First-principles data

Ti3In, (001) surface slab, thickness ≈ 10 Å, indexed as {10-10} in the underlying hexagonal cell by DFT-LDA -> density of states within about 0.2 eV of the Fermi level 1.145 states/eV per atom
Hf2VC3 (space group I4/mmm, no. 139) by OFR2 -> density of states within about 0.2 eV of the Fermi level 0.376 states/eV per atom